DFT results

Compound & Symmetry & System & Theory & Remark & Result \\
\hline
amorphous 3:1:1 indium-gallium-zinc oxide & - & In atom (bonded to 6 O; 3.97 Å from the defect) at an O vacancy (charge 0; the missing O was bonded to 1 In and 2 Ga; nearest metals In at 1.5 Å, Ga at 1.6 Å, Ga at 2.4 Å, Zn at 2.7 Å and In at 3.4 Å) & HSE06 on r2SCAN geometries & such values missed their lab check, which had only other elements; a learned potential made the glass & C_Q (e²qQ/h) of ¹¹⁵In 106 MHz \\
trigonal Te & No. 152 & Si at an interstitial site & DFT-HSE06 & an unsure finite-size correction; a lower state may be missing; spin-orbit coupling matters here, and is left out; a charge may not be stable; this method missed its lab check & (2+/+) CTL above the VBM 0.15 eV; (2+/+) CTL below the CBM 0.47 eV; (+/0) CTL above the VBM 0.23 eV; (+/0) CTL below the CBM 0.38 eV \\
cubic Rh & No. 225 & (211) cleavage, cut between atomic planes 0.78 Å apart & r2SCAN+rVV10 on r2SCAN geometries & not checked against measurements; r2SCAN probably overstates the clean faces' magnetism & relaxed work of separation W_sep in the 1×1 surface cell (both surfaces combined) 6.03 J m⁻²; unrelaxed work of separation (both surfaces combined) 6.19 J m⁻²; σ_max of the rigid traction–separation curve (estimated at the r²SCAN peak position) 35.8 GPa \\
OCH₃-functionalized α-cristobalite SiO₂(101) (4.9 groups/nm²) & - & C atom (in C6H6N; bonded to H and 2 C; one of 5 alike) of reacted aniline (split into C7H9N (with CH3 from the slab, with no bond to the surface) and H (on O)), coverage 0.61 per nm² & r2SCAN ΔSCF on r2SCAN+rVV10 geometries & its lab check passed, but had no case like this; other products may be lower & C 1s core ionization energy (relative to the vacuum level of the surface with no adsorbate, calibrated using one experimental peak) 289.08 eV \\
wurtzite Al₀.₆₇Sc₀.₃₃N(0001) thin-film capacitor with its top and bottom Pt(111) electrodes shorted together & - & 8 cation planes thick, ordered alloy with zigzag chains of the rarer cation, fcc Pt strained to fit the film, abrupt single-domain model, with 1 N removed and 1 O added for each outermost cation at its top interface, polarized away from the top interface & LDA on r2SCAN+rVV10 geometries & not checked against measurements; includes any change in the interface's reconstruction & interface N replacement energy vs. the stoichiometric interface and N₂ and O₂ at 0 K (uncorrected) -3.03 eV per N replaced \\
gas-phase dissociative electron attachment e⁻ + ScH(NEtMe)2 → ScH(NEtMe)⁻ (rearranged) + NEtMe & - & - & ωB97M-V//ωB97X-D3(BJ) & not checked against measurements & Eth (thermochemical, 0 K) 3.20 eV \\
monoclinic ZnGaInO₄ & No. 10 & In-site vacancy neighboring Ga-site Sn, with its cations ordered, on the In site with 6 O neighbours at a mean 2.19 Å, net spin 2 μB at charge 0 and 1 μB at charge -1 & DD-r2SCAN & one charge is never the lowest (negative U); the same atoms are lower as another defect; such values missed their lab check & structural relaxation energy of the q = 0 state from the atomic positions of the q = -1 state 1.17 eV; Huang–Rhys factor in charge state 0, starting from the geometry of charge state -1 37; ħω_eff, charge state q = 0, along the 0/-1 configuration coordinate 27 meV; structural relaxation energy of the q = -1 state from the atomic positions of the q = 0 state 1.29 eV; Huang–Rhys factor in charge state -1, starting from the geometry of charge state 0 36; ħω_eff, charge state q = -1, along the 0/-1 configuration coordinate 32 meV \\
reaction of 1,3-cyclohexadiene (chd*) to cyclo[CH₂CHCHCHCHCH]* + H* on PF₃-covered Ir(111) with 2.9 PF₃ per nm² & - & 1.03 nm² cell, chd: 1,3-cyclohexadiene & optB88-vdW//rev-vdW-DF2 & the same calculation in rev-vdW-DF2 missed its lab check on clean surfaces' barriers; any barrier to entering the layer is left out & ETS relative to the gas-phase reactant -1.56 eV \\
six-coordinate site of α-AlF₃(011̄2) & - & reaction Al* + 3 F* + THF(g) → Al vacancy + AlF3(THF)(g) at a top Al atom (originally bonded to 6 F), 1.92 nm² cell & r2SCAN+rVV10 & not checked against measurements & overall ΔE per removed atom 3.95 eV \\
fluorinated bixbyite Y₂O₃(111), F areal density 3.1 × 10¹⁴ cm⁻² & - & top Y atom (originally bonded to 3 O and 3 F) carrying 1 CO, 1.94 nm² cell & r2SCAN+rVV10 & a state may be metastable & Bader atomic charge of Y 2.25 e; total Bader charge of the ligands 0.02 e; outward relaxation of the Y atom 0.09 Å; minimum bond length of the Y atom to the surface 2.19 Å; number of unbroken bonds between the Y atom and the surface 6 \\
bare monoclinic ZrO2(-111) & - & etch step SF4(g) → F (on 1 Zr) + SF3 (on 1 O and 2 Zr) (SF4 breaking its S-F bond), 1.33 nm² cell & HSE06-D3(BJ)//r2SCAN+rVV10 & not checked against measurements & initial-state adsorption energy Ead (negative for binding) -0.78 eV; relative energy of the product (separated reactants = 0) -3.00 eV \\
amorphous 2:1:3 indium-gallium-zinc oxide & - & Zn atom (bonded to 4 O; 3.08 Å from the defect) at interstitial H (charge -1; as a hydroxyl; nearest metals Ga at 2.3 Å, Zn at 2.6 Å, Ga at 2.6 Å, In at 2.8 Å and In at 2.8 Å) & DFT-r2SCAN & not checked against measurements; a learned potential made the glass; metals trap two of the electrons, and in HSE06 such forms are almost never as stable as charge +1; includes a lasting rearrangement of the glass; without the cell's charged background, about 0.2 eV higher per unit of positive charge; with the core hole its sign may differ & ΔEB(Zn 1s, initial state) with respect to the pristine-film Zn average -0.22 eV; initial-state ΔBE(Zn 1s) vs. the same atom without the defect -0.21 eV \\
amorphous 2:3:1 indium-gallium-zinc oxide & - & O atom (bonded to 1 In and 2 Ga; 2.56 Å from the defect) at an O vacancy with one H 2.9 Å away (charge -1; as H on metal; the missing O was bonded to 1 In and 2 Ga; the metals nearest to the vacant site are Ga at 1.4 Å, Ga at 1.6 Å, In at 2.2 Å, Ga at 2.8 Å and Ga at 3.5 Å) & LAK on r2SCAN geometries & such values missed their lab check; a learned potential made the glass; metals trap two of the electrons, and in HSE06 such forms are almost never as stable as charge +1 & C_Q (e²qQ/h) of ¹⁷O 4.19 MHz \\
V2N & P-31m & Ir on V's site, rich limits set by the pure elements or spontaneous vacancies, ignoring other compounds & PBEsol on r2SCAN geometries & not checked against measurements & Ir impurity formation energy in the V-rich limit, referenced to bulk Ir 2.74 eV; Ir impurity formation energy in the N-rich limit, referenced to bulk Ir 1.05 eV \\
clean Cu(111) surface & - & surface Cu atom (bonded to 9 Cu, and to C of the adsorbate; 0.1 Å above the adsorbate-free surface's top heavy atom; one of 3 alike) beside the adsorbed product of the step W(CO)6 → W(CO)5* + CO*, coverage 1.14 per nm² & r2SCAN ΔSCF on r2SCAN+rVV10 geometries & its lab check passed, but had no case like this; the product may have lower forms & Cu 2p3/2 BE (vs. EF, one-point calibration to experiment) 933.00 eV; Cu 2p3/2 CLS relative to the substrate component 0.20 eV; initial-state component of the Cu 2p3/2 binding energy shift with respect to the substrate line 0.25 eV; final-state contribution to the Cu 2p3/2 core-level shift relative to the substrate peak -0.05 eV \\
cubic AlNb₃ & No. 223 & unsupported (100) film with a thickness of 0.46 nm, made, 3 atomic layers, both faces Al/Nb-terminated & DFT-r2SCAN & magnetic here, unlike the bulk, perhaps spuriously & geometry-optimised interlayer separation (layers 1 and 2 from the top) 1.199 Å; geometry-optimised interlayer separation (layers 2 and 3 from the top) 1.199 Å \\